| crystal | symmetry | method | remark | result |
|---|---|---|---|---|
| TaNbRu₂ | Imma | LDA | - | density of states within about 0.4 eV of the Fermi level 0.921 states/eV per atom |
| Mg₂Hf₅Zr₃Zn₂ | Imm2 | r2SCAN | - | density of states within about 0.4 eV of the Fermi level 0.720 states/eV per atom; shear modulus (Hill average) 44.50 GPa; Young's modulus (Hill average) 114.1 GPa; highest zone-centre vibration of the computed cell 244.9 cm⁻¹; energy of mixing from MgZr4Zn and MgHf4Zn in the P4/mmm structure 6.500 meV/atom; Poisson's ratio (Hill average) 0.282 |
| TaVN₂ | P31m | PBEsol | doubtful | density of states within about 0.4 eV of the Fermi level 0.236 states/eV per atom |
| WCr₅ | Cmmm | LDA | doubtful: the run may have ended in a false, metastable or unconverged electronic or spin state | density of states within about 0.4 eV of the Fermi level 0.924 states/eV per atom; largest spin moment on one atom 0.001 μB |
| CrAu5 | Cmmm | r2SCAN+rVV10 | - | density of states within about 0.4 eV of the Fermi level 0.315 states/eV per atom; largest spin moment on one atom 3.949 μB |
| WTe₃Se₈ | R3̄m | rVV10 | - | density of states within about 0.4 eV of the Fermi level 0.402 states/eV per atom |
| FeCoNiPt | Pmmm | AM05 | - | density of states within about 0.4 eV of the Fermi level 0.880 states/eV per atom; spin polarisation near the Fermi level -36.32 %; largest spin moment on one atom 2.884 μB |
| Hf₄GaSi | I422 | LDA | - | density of states within about 0.4 eV of the Fermi level 0.831 states/eV per atom |
| La₆InAgZn₄ | I4/mmm | HSE06 | - | density of states within about 0.4 eV of the Fermi level 0.800 states/eV per atom |
| MgCdIn | F-43m | vdW-DF-cx | - | density of states within about 0.4 eV of the Fermi level 0.374 states/eV per atom |
| Mn₃CoSn₈ | P422 | LDA+SOC | - | density of states within about 0.4 eV of the Fermi level 0.818 states/eV per atom; largest spin moment on one atom 3.137 μB; largest orbital moment on one atom, in size 0.045 μB |
| HfPtSe₂Te₂ | C2/m | HSE12 | - | density of states within about 0.4 eV of the Fermi level 0.108 states/eV per atom |